Calculated properties

| Compound | Symmetry | Method | Remark | Highest phonon wavenumber at q = 0 (without LO–TO splitting) [cm^-1] |
|---|---|---|---|---|
| monoclinic RuP₃O₉ | P2₁/c | r2SCAN meta-GGA | without LO-TO splitting | 1304 |
| rhombohedral Ba₃CaPdO₆ | R-3c | r2SCAN meta-GGA | without LO-TO splitting | 531 |